DFT results

Q: What does DFT-LDA give for the (110) surface of LiAlO2 [I41/amd] (8.2 Å film)?
A: The computed E_g is 3.80 eV.

Task: estimate the PBEsol+D3(BJ) result for an Ag dopant on a Hg site (Ag_Hg) in MgHgSi2P4 [I-4] (1 in 5) (remark: doubtful: it includes the strain energy of another functional's geometry).
Answer: ΔE_sub 0.74 eV

Task: estimate the HISS result for the (1 0 0) surface plane of Sc4FeCo3 [I4/mmm] (4.3 Å film) (remark: doubtful: it includes the strain energy of another functional's geometry).
Answer: E_surf 0.88 J/m^2

Q: What does sX-LDA give for K2Mg2CuAgSe4 [P-1]?
A: The computed E_g is 2.84 eV.

Q: What does r²SCAN give for the (0 1 0) surface plane of Sc2InGa2N5 [C2/m] (9.0 Å film)?
A: The electron affinity is 2.44 eV.

Task: estimate the HSE result for a neutral Lu vacancy (V_Lu) in Lu4Ru7Ge6 [Im-3m] (34-atom cell, from the pure elements) (remark: doubtful: it includes the strain energy of another functional's geometry).
Answer: E_form 5.26 eV

Task: estimate the r²SCAN-L result for ZrTiCu [P4/nmm].
Answer: N(E) within ~0.4 eV of E_F 0.783 states/eV per atom

Task: estimate the r²SCAN result for the (101) surface of BaCa [P4/nmm] (8.3 Å film).
Answer: N(E) within ~0.2 eV of E_F 1.534 states/eV per atom